Computed values

## AlZnMgBiTe2 (#156), (11-20) facet
r²SCAN+rVV10 results
γ_surf: 0.5 J/m^2

## ScIn17N18 (R3m), (02-21) surface
r²SCAN+rVV10 results
remark: may be polar
γ_surf: 1.9 J/m^2

## MoWSe2S2 (#26), (012) facet
r²SCAN+rVV10 results
remark: may be polar
γ_surf: 1.2 J/m^2

## Heusler Zn2AuAg, (331) facet
r²SCAN results
γ_surf: 1.0 J/m^2